Sr2Mn2OS2F2 (I4/mmm) by DFT-PBEsol (remark: without LO-TO splitting) → highest phonon wavenumber at q = 0 (without LO–TO splitting) 459 cm-1
Co$_{2}$Ni$_{4}$In$_{2}$BC (I4/mmm, #139) by DFT (r2SCAN) (remark: without LO-TO splitting) → highest phonon wavenumber at q = 0 (without LO–TO splitting) 719 cm-1
CdHg3S3Te (Pmn21) by DFT-PBEsol (remark: without LO-TO splitting) → highest phonon wavenumber at q = 0 (without LO–TO splitting) 275 cm-1
intermetallic Mo$_{2}$CuAl (P4/mmm, #123), in the Ti$_{2}$CuAl lattice by HSE03 (remark: without LO-TO splitting) → highest phonon wavenumber at q = 0 (without LO–TO splitting) 344 cm-1
potassium actinium yttrium selenide K$_{2}$AcYSe$_{4}$ (P2/m, #10) by MACE-MPA-0 (machine-learned potential) (remark: without LO-TO splitting) → highest phonon wavenumber at q = 0 (without LO–TO splitting) 175 cm-1
calcium cobalt silicide CaCo$_{2}$Si$_{2}$ (I4/mmm, #139), +2.4% (001) biaxial strain by PET-MAD-S 1.6 (machine-learned potential) (remark: without LO-TO splitting) → highest phonon wavenumber at q = 0 (without LO–TO splitting) 367 cm-1
Cu3Hg2In3Te8 (P-4) by DFT (r2SCAN) (remark: without LO-TO splitting) → highest phonon wavenumber at q = 0 (without LO–TO splitting) 169 cm-1
zinc indium selenide (ZnIn$_{2}$Se$_{4}$) (P$\bar{4}$2m, #111), -2% (001) biaxial strain by DFT-PBEsol (remark: without LO-TO splitting) → highest phonon wavenumber at q = 0 (without LO–TO splitting) 219 cm-1
strontium rhodium fluoride SrRhF$_{6}$ (R$\bar{3}$, #148) by DFT-PBEsol (remark: without LO-TO splitting) → highest phonon wavenumber at q = 0 (without LO–TO splitting) 600 cm-1
VNb3CN3 (P3m1) by DFT-PBEsol (remark: without LO-TO splitting) → highest phonon wavenumber at q = 0 (without LO–TO splitting) 686 cm-1
CaPt2SiGe (I4mm) by SevenNet-l3i5 (machine-learned potential) (remark: without LO-TO splitting) → highest phonon wavenumber at q = 0 (without LO–TO splitting) 321 cm-1
PbZn$_{4}$S$_{3}$Se$_{2}$ (C2/m, #12) by PET-OMat-S (machine-learned potential) (remark: without LO-TO splitting) → highest phonon wavenumber at q = 0 (without LO–TO splitting) 289 cm-1